Computed values

1. chalcopyrite CuGaTe2 (I-42d): r2SCAN+rVV10 calculated Kane energy at the minimum direct band gap 3.16 eV
2. pyrite-type ZnSe$_{2}$, gap: HSE06, wavelength: 589, thickness: 500: DFT (r2SCAN) calculated Kane energy at the minimum direct band gap 0.00 eV
3. Mg2V3O8 (P63mc): r2SCAN+U calculated Kane energy at the minimum direct band gap 0.02 eV, calculated optical absorption edge minus bandgap 0.02 eV, birefringence at a wavelength of 589 nm 0.109, real refractive index (589 nm) 2.31
4. Sb3AsS6 (Pmc21): r2SCAN+rVV10 calculated Kane energy at the minimum direct band gap 0.11 eV
5. zircon-type LuVO$_{4}$ (I4$_{1}$/amd, #141), gap: HSE06, wavelength: 589, thickness: 500: DFT (r2SCAN) calculated Kane energy at the minimum direct band gap 0.00 eV
6. TaO(PO$_{4}$) (Pnma, #62): DFT (r2SCAN) calculated Kane energy at the minimum direct band gap 0.00 eV
7. CuP$_{2}$ (P2$_{1}$/c, #14): DFT (r2SCAN) calculated Kane energy at the minimum direct band gap 0.09 eV
8. TaPaO5 (C2/c): DFT (r2SCAN) calculated Kane energy at the minimum direct band gap 0.00 eV
9. BiScO$_{4}$ (P2$_{1}$2$_{1}$2, #18): DFT (r2SCAN) calculated Kane energy at the minimum direct band gap 0.17 eV
10. SrSn3Te4 (P4/mmm): r2SCAN+rVV10 calculated Kane energy at the minimum direct band gap 1.70 eV
11. Na$_{2}$Zn$_{2}$Se$_{3}$ (C2/c, #15): DFT (r2SCAN) calculated Kane energy at the minimum direct band gap 3.19 eV
12. Mn$_{3}$WO$_{6}$ (R-3, #148): r2SCAN+U calculated Kane energy at the minimum direct band gap 0.00 eV, calculated optical absorption edge minus bandgap 0.24 eV, birefringence at a wavelength of 589 nm 0.230, real refractive index (589 nm) 2.86
13. ZnGeAsP (I2$_{1}$2$_{1}$2$_{1}$, #24), gap: HSE06, wavelength: 589, thickness: 500: DFT (r2SCAN) calculated Kane energy at the minimum direct band gap 4.55 eV
14. Ag$_{2}$CdSiTe$_{4}$ (I-42m, #121): DFT (r2SCAN) calculated Kane energy at the minimum direct band gap 3.92 eV
15. B$_{4}$C (Cm, #8): r2SCAN+rVV10 calculated Kane energy at the minimum direct band gap 0.02 eV
16. Ga$_{4}$SnSb$_{2}$Se (I-42m, #121): DFT (r2SCAN) calculated Kane energy at the minimum direct band gap 4.87 eV